First-principles data

1. orthorhombic ZnTiN2(100) surface in #33, ZnTiN2-terminated, with ZnTiN2 beneath, from the bulk band edges: r²SCAN electron affinity 2.10 eV
2. orthorhombic MgZnO2(110) surface in #33, ZnO-terminated, with ZnO beneath, from the bulk band edges: HSE06 electron affinity 3.65 eV
3. orthorhombic SrCaSn2O6(110) surface in #31, terminated by Sr (out of SrO), with O, O (out of SrO) and O beneath, from the bulk band edges: r²SCAN electron affinity 3.60 eV
4. grossite CaAl4O7(110) surface, terminated by half a plane of O, with Al and CaO2 beneath, from the bulk band edges: HSE06 electron affinity 1.33 eV
5. NaGe2VO6 in C2/c, (110) surface, ending in O over VO, from the bulk band edges: r2SCAN+U electron affinity 4.06 eV
6. 1212-type TlBa2PrCu2O7(100) surface, terminated by Tl0.5Cu2O3 (out of TlCu2O4), with Ba2PrO3 beneath, from the bulk band edges: r²SCAN (remark: 4f levels left out) electron affinity 5.21 eV
7. MgSc2SnO6 in R3, (11-20) surface, ending in O over 2 O, from the bulk band edges: HSE06 electron affinity 2.78 eV
8. C14H14MnN10 in P21/c, (100) surface, ending in N over N, N (out of HN) and Mn, from the bulk band edges: r2SCAN+rVV10 electron affinity 5.30 eV
9. orthorhombic Ag2GeS3(100) surface in #36, AgS-terminated, with GeS beneath, from the bulk band edges: HSE06 electron affinity 4.58 eV
10. tetragonal ZrP2S6(201) surface in #84, S-terminated, with S beneath, from the bulk band edges: r²SCAN electron affinity 4.39 eV
11. rhombohedral BiAsSe3(0001) surface in #160, Se-terminated, with Bi beneath, from the bulk band edges: r2SCAN+rVV10 electron affinity 5.04 eV
12. K2SrCu(NO2)6 in Fmmm, (001) surface, ending in N over 2 O, from the bulk band edges: HSE06 electron affinity 3.64 eV